r2SCAN gives one Sr interstitial in carbon-doped oxide (SiCOH) with a methyl-to-Si ratio of 1/3 (charge q = +2, average of all cells) (remark: the glass is a bond-switching model) a Sr Bader charge, initial configuration of migration of 1.71 e, a M_tot at the migration IS of 0.0 Bohr magnetons, a nearest-neighbour distance of Sr in the initial state of migration of 2.55 Å and a distortion energy of the amorphous matrix in the initial state of migration of 1.33 eV.
r2SCAN predicts that N on O's site next to Sr on Hf's site in monoclinic HfO2 [P21/c] (charge +3, on the O site with 3 Hf at 2.04 to 2.14 Å, atom: Sr with 8 O at 2.18 to 3.05 Å and 1 N at 2.71 Å, part of the defect) has a ground-state partial charge on strontium from Bader analysis of 1.59 e.
r²SCAN+rVV10 predicts that single Sr atom on suspended single-layer 1T-HfSe₂ with one V_Se in the top face (adsorbed state for incidence from below) has a Bader effective charge of Sr, positive for electron loss of 1.53 e, a μ_Sr (Hirshfeld) of 0.03 Bohr magnetons, a total magnetisation of 2 Bohr magnetons and a nearest-neighbour Sr–Se distance of 2.85 Å.
r²SCAN on r²SCAN+rVV10 geometries predicts that a Sr atom (bonded to 10 C, and to 3 O of the surface) of intact adsorbed SrCp2 on α-cristobalite SiO₂ (101) with silanol number αOH = 4.9 nm⁻² (single silanols) (areal coverage of 0.61 per square nanometer) has a Bader effective charge of strontium in the ground state of 1.57 e, a net Bader charge of the core-ionized strontium atom, core-hole charge included of 2.05 e and a Bader electrons gained by the adsorbate upon core-hole creation (overestimates the charge transfer) of 0.10.